Computed values

compound, space group, case, method, electronic density of states near the Fermi level (within about 0.2 eV) [states/eV per atom]
AuBiTe, P213, "(001) surface, 13.8 Å film", HSE06 hybrid DFT, 0.351